LAK predicts that Ga1 Li2 Pt1 (F-43m, no. 216) (remark: not checked against measurements) has a ballistic conductance per unit area across the (001) plane of 0.905 ×10¹⁵ S/m², a ballistic conductance per unit area across the (110) plane of 0.859 ×10¹⁵ S/m², a ballistic conductance per unit area across the (111) plane of 0.852 ×10¹⁵ S/m² and an orientation-averaged ballistic conductance per unit area of 0.873 ×10¹⁵ S/m².
LAK gives Mg2Pb (magnesium plumbide) (Pnma, no. 62) (crystal structure from r2SCAN, cell edges b, a, c in order of increasing length) a ballistic conductance per unit area across the (001) plane of 0.253 ×10¹⁵ S/m², a ballistic conductance per unit area across the (100) plane of 0.293 ×10¹⁵ S/m², a ballistic conductance per unit area across the (010) plane of 0.312 ×10¹⁵ S/m², a ballistic conductance per unit area across the (110) plane of 0.320 ×10¹⁵ S/m², a ballistic conductance per unit area across the (101) plane of 0.283 ×10¹⁵ S/m² and a ballistic conductance per unit area across the (011) plane of 0.312 ×10¹⁵ S/m².
r2SCAN predicts that B2 La1 Os2 (Fddd, no. 70) (r²SCAN geometry, a < b < c setting) has a ballistic conductance per unit area across the (001) plane of 0.321 ×10¹⁵ S/m², a ballistic conductance per unit area across the (100) plane of 0.196 ×10¹⁵ S/m², a ballistic conductance per unit area across the (010) plane of 0.335 ×10¹⁵ S/m², a ballistic conductance per unit area across the (110) plane of 0.251 ×10¹⁵ S/m², a ballistic conductance per unit area across the (101) plane of 0.263 ×10¹⁵ S/m² and a ballistic conductance per unit area across the (011) plane of 0.343 ×10¹⁵ S/m².
r2SCAN predicts that Cd2 Lu1 (P6/mmm, no. 191) (geometry optimized at the r²SCAN level) (remark: the lattice has imaginary phonons at 295 K in one or more functionals) has a ballistic conductance per unit area across the (0001) plane of 0.826 ×10¹⁵ S/m², a ballistic conductance per unit area across the (10-10) plane of 0.585 ×10¹⁵ S/m², a ballistic conductance per unit area across the (11-20) plane of 0.603 ×10¹⁵ S/m² and a ballistic conductance per unit area across the (10-11) plane of 0.798 ×10¹⁵ S/m².
HSE06 predicts that A15 Mo3Ge (Pm-3n, no. 223) (remark: not checked against measurements) has a ballistic conductance per unit area across the (001) plane of 0.816 ×10¹⁵ S/m², a ballistic conductance per unit area across the (110) plane of 0.782 ×10¹⁵ S/m², a ballistic conductance per unit area across the (111) plane of 0.784 ×10¹⁵ S/m² and an orientation-averaged ballistic conductance per unit area of 0.794 ×10¹⁵ S/m².
LAK predicts that rhombohedral B13C2 (geometry optimized at the r²SCAN level) has a ballistic conductance per unit area across the (0001) plane of 0.508 ×10¹⁵ S/m², a ballistic conductance per unit area across the (10-10) plane of 0.357 ×10¹⁵ S/m², a ballistic conductance per unit area across the (11-20) plane of 0.353 ×10¹⁵ S/m² and a ballistic conductance per unit area across the (10-11) plane of 0.373 ×10¹⁵ S/m².
HSE06 predicts that body-centered cubic barium (geometry optimized at the r²SCAN level) (remark: the structure isn't fully relaxed) has a ballistic conductance per unit area across the (001) plane of 0.271 ×10¹⁵ S/m², a ballistic conductance per unit area across the (110) plane of 0.274 ×10¹⁵ S/m² and a ballistic conductance per unit area across the (111) plane of 0.275 ×10¹⁵ S/m².
r2SCAN predicts that Lu1 Ni1 Sn4 (Cmmm, no. 65) (after r2SCAN structural relaxation, unit cell with a < c < b) has a ballistic conductance per unit area across the (111) plane of 0.440 ×10¹⁵ S/m².
HSE06 gives ThCr2Si2-type SrCo2Si2 (I4/mmm, no. 139) (geometry optimized at the r²SCAN level) a ballistic conductance per unit area across the (001) plane of 0.367 ×10¹⁵ S/m², a ballistic conductance per unit area across the (100) plane of 0.299 ×10¹⁵ S/m², a ballistic conductance per unit area across the (110) plane of 0.307 ×10¹⁵ S/m², a ballistic conductance per unit area across the (101) plane of 0.333 ×10¹⁵ S/m² and a ballistic conductance per unit area across the (111) plane of 0.319 ×10¹⁵ S/m².
PBEsol predicts that Nb (niobium) (remark: not checked against measurements) has a ballistic conductance per unit area across the (001) plane of 1.99 ×10¹⁵ S/m², a ballistic conductance per unit area across the (110) plane of 1.93 ×10¹⁵ S/m², a ballistic conductance per unit area across the (111) plane of 1.94 ×10¹⁵ S/m² and an orientation-averaged ballistic conductance per unit area of 1.95 ×10¹⁵ S/m².
LAK predicts that Ni2 Se1 Ta1 Te1 (Pnma, no. 62) (crystal structure from r2SCAN, cell edges b, a, c in order of increasing length) (remark: without dispersion, so weakly bound layers or chains may lie too far apart) has a ballistic conductance per unit area across the (111) plane of 0.410 ×10¹⁵ S/m².
r2SCAN predicts that NiP (nickel monophosphide) (Pbca, no. 61) (after r2SCAN structural relaxation, unit cell with a < c < b) has a ballistic conductance per unit area across the (111) plane of 0.283 ×10¹⁵ S/m².
LAK gives LaNi (Cmcm) (r2SCAN structure, axes a < c < b) a ballistic conductance per unit area across the (001) plane of 0.756 ×10¹⁵ S/m², a ballistic conductance per unit area across the (100) plane of 0.620 ×10¹⁵ S/m², a ballistic conductance per unit area across the (010) plane of 0.442 ×10¹⁵ S/m², a ballistic conductance per unit area across the (110) plane of 0.608 ×10¹⁵ S/m², a ballistic conductance per unit area across the (101) plane of 0.719 ×10¹⁵ S/m² and a ballistic conductance per unit area across the (011) plane of 0.719 ×10¹⁵ S/m².
r²SCAN + spin-orbit coupling gives Ge1 Sb3 Zr5 (P63/mcm, no. 193) (geometry optimized at the r²SCAN level) a ballistic conductance per unit area across the (0001) plane of 0.354 ×10¹⁵ S/m², a ballistic conductance per unit area across the (10-10) plane of 0.246 ×10¹⁵ S/m², a ballistic conductance per unit area across the (11-20) plane of 0.248 ×10¹⁵ S/m² and a ballistic conductance per unit area across the (10-11) plane of 0.320 ×10¹⁵ S/m².
r2SCAN gives B2 Mo3 (P4/mbm, no. 127) (remark: not checked against measurements) a ballistic conductance per unit area across the (001) plane of 0.791 ×10¹⁵ S/m², a ballistic conductance per unit area across the (100) plane of 0.907 ×10¹⁵ S/m², a ballistic conductance per unit area across the (110) plane of 0.877 ×10¹⁵ S/m², a ballistic conductance per unit area across the (101) plane of 0.790 ×10¹⁵ S/m², a ballistic conductance per unit area across the (111) plane of 0.802 ×10¹⁵ S/m² and an orientation-averaged ballistic conductance per unit area of 0.851 ×10¹⁵ S/m².
PBEsol gives Mg3In (R-3m) (r2SCAN structure) a ballistic conductance per unit area across the (0001) plane of 0.615 ×10¹⁵ S/m², a ballistic conductance per unit area across the (10-10) plane of 0.601 ×10¹⁵ S/m², a ballistic conductance per unit area across the (11-20) plane of 0.605 ×10¹⁵ S/m² and a ballistic conductance per unit area across the (10-11) plane of 0.605 ×10¹⁵ S/m².
LAK gives Ca1 Rh2 Si2 (I4/mmm, no. 139) (geometry optimized at the r²SCAN level) a ballistic conductance per unit area across the (001) plane of 0.532 ×10¹⁵ S/m², a ballistic conductance per unit area across the (100) plane of 0.420 ×10¹⁵ S/m², a ballistic conductance per unit area across the (110) plane of 0.413 ×10¹⁵ S/m², a ballistic conductance per unit area across the (101) plane of 0.436 ×10¹⁵ S/m² and a ballistic conductance per unit area across the (111) plane of 0.420 ×10¹⁵ S/m².
HSE06 gives Ca1 Mg1 Pb1 (Pnma, no. 62) (crystal structure from r2SCAN, cell edges b, a, c in order of increasing length) (remark: its Fermi surface is small, so slight doping could change this greatly) a ballistic conductance per unit area across the (111) plane of 0.00746 ×10¹⁵ S/m².
r²SCAN + spin-orbit coupling gives Y3ReB7 (Cmcm) (r2SCAN structure, axes a < c < b) a ballistic conductance per unit area across the (111) plane of 0.240 ×10¹⁵ S/m².
LAK predicts that Ag1 Y1 (Pm-3m, no. 221) (geometry optimized at the r²SCAN level) has a ballistic conductance per unit area across the (001) plane of 0.549 ×10¹⁵ S/m², a ballistic conductance per unit area across the (110) plane of 0.608 ×10¹⁵ S/m² and a ballistic conductance per unit area across the (111) plane of 0.625 ×10¹⁵ S/m².
PBEsol predicts that Al1 Pt1 Zr1 (P-62m, no. 189) (geometry optimized at the r²SCAN level) has a ballistic conductance per unit area across the (0001) plane of 0.635 ×10¹⁵ S/m², a ballistic conductance per unit area across the (10-10) plane of 0.326 ×10¹⁵ S/m², a ballistic conductance per unit area across the (11-20) plane of 0.321 ×10¹⁵ S/m² and a ballistic conductance per unit area across the (10-11) plane of 0.569 ×10¹⁵ S/m².
r²SCAN + spin-orbit coupling gives L21 ScAg2In (geometry optimized at the r²SCAN level) a ballistic conductance per unit area across the (001) plane of 0.464 ×10¹⁵ S/m², a ballistic conductance per unit area across the (110) plane of 0.471 ×10¹⁵ S/m² and a ballistic conductance per unit area across the (111) plane of 0.504 ×10¹⁵ S/m².
HSE06 gives TiNiGe (Pnma) (r2SCAN structure, axes b < a < c) (remark: its Fermi surface is small, so slight doping could change this greatly) a ballistic conductance per unit area across the (001) plane of 0.0406 ×10¹⁵ S/m², a ballistic conductance per unit area across the (100) plane of 0.0315 ×10¹⁵ S/m², a ballistic conductance per unit area across the (010) plane of 0.0635 ×10¹⁵ S/m², a ballistic conductance per unit area across the (110) plane of 0.0580 ×10¹⁵ S/m², a ballistic conductance per unit area across the (101) plane of 0.0361 ×10¹⁵ S/m² and a ballistic conductance per unit area across the (011) plane of 0.0593 ×10¹⁵ S/m².
LAK gives Al2 Ba1 (Fd-3m, no. 227) (geometry optimized at the r²SCAN level) a ballistic conductance per unit area across the (001) plane of 0.492 ×10¹⁵ S/m², a ballistic conductance per unit area across the (110) plane of 0.501 ×10¹⁵ S/m² and a ballistic conductance per unit area across the (111) plane of 0.501 ×10¹⁵ S/m².
r²SCAN + spin-orbit coupling gives BaHg (Pm-3m) (r2SCAN structure) a ballistic conductance per unit area across the (001) plane of 0.418 ×10¹⁵ S/m², a ballistic conductance per unit area across the (110) plane of 0.448 ×10¹⁵ S/m² and a ballistic conductance per unit area across the (111) plane of 0.479 ×10¹⁵ S/m².
HSE06 gives Al3 Pt2 (P-3m1, no. 164) (remark: not checked against measurements) a ballistic conductance per unit area across the (0001) plane of 0.323 ×10¹⁵ S/m², a ballistic conductance per unit area across the (10-10) plane of 0.485 ×10¹⁵ S/m², a ballistic conductance per unit area across the (11-20) plane of 0.487 ×10¹⁵ S/m², a ballistic conductance per unit area across the (10-11) plane of 0.443 ×10¹⁵ S/m² and an orientation-averaged ballistic conductance per unit area of 0.438 ×10¹⁵ S/m².
PBEsol gives Pt1 Sc1 Si1 (Pnma, no. 62) (crystal structure from r2SCAN, cell edges b, a, c in order of increasing length) a ballistic conductance per unit area across the (001) plane of 0.299 ×10¹⁵ S/m², a ballistic conductance per unit area across the (100) plane of 0.376 ×10¹⁵ S/m², a ballistic conductance per unit area across the (010) plane of 0.604 ×10¹⁵ S/m², a ballistic conductance per unit area across the (110) plane of 0.538 ×10¹⁵ S/m², a ballistic conductance per unit area across the (101) plane of 0.348 ×10¹⁵ S/m² and a ballistic conductance per unit area across the (011) plane of 0.555 ×10¹⁵ S/m².
r2SCAN gives Nb1 Ni1 P2 (Pnma, no. 62) (crystal structure from r2SCAN, cell edges b, a, c in order of increasing length) a ballistic conductance per unit area across the (001) plane of 0.256 ×10¹⁵ S/m², a ballistic conductance per unit area across the (100) plane of 0.306 ×10¹⁵ S/m², a ballistic conductance per unit area across the (010) plane of 0.286 ×10¹⁵ S/m², a ballistic conductance per unit area across the (110) plane of 0.302 ×10¹⁵ S/m², a ballistic conductance per unit area across the (101) plane of 0.307 ×10¹⁵ S/m² and a ballistic conductance per unit area across the (011) plane of 0.283 ×10¹⁵ S/m².
PBEsol gives B1 Ir1 Li1 (Fddd, no. 70) (r²SCAN geometry, a < b < c setting) a ballistic conductance per unit area across the (001) plane of 0.0943 ×10¹⁵ S/m², a ballistic conductance per unit area across the (100) plane of 0.125 ×10¹⁵ S/m², a ballistic conductance per unit area across the (010) plane of 0.155 ×10¹⁵ S/m², a ballistic conductance per unit area across the (110) plane of 0.142 ×10¹⁵ S/m², a ballistic conductance per unit area across the (101) plane of 0.129 ×10¹⁵ S/m² and a ballistic conductance per unit area across the (011) plane of 0.140 ×10¹⁵ S/m².
LAK predicts that Ni1 Sc1 Si3 (Cmmm, no. 65) (r2SCAN-relaxed structure, c < a < b) has a ballistic conductance per unit area across the (111) plane of 0.441 ×10¹⁵ S/m².
LAK gives NiAs-type IrSn (P63/mmc, no. 194) (geometry optimized at the r²SCAN level) a ballistic conductance per unit area across the (0001) plane of 0.611 ×10¹⁵ S/m², a ballistic conductance per unit area across the (10-10) plane of 0.727 ×10¹⁵ S/m², a ballistic conductance per unit area across the (11-20) plane of 0.714 ×10¹⁵ S/m² and a ballistic conductance per unit area across the (10-11) plane of 0.685 ×10¹⁵ S/m².
r2SCAN predicts that RuB2 (ruthenium diboride) (Pmmn, no. 59) (after r2SCAN structural relaxation, unit cell with a < c < b) has a ballistic conductance per unit area across the (111) plane of 0.362 ×10¹⁵ S/m².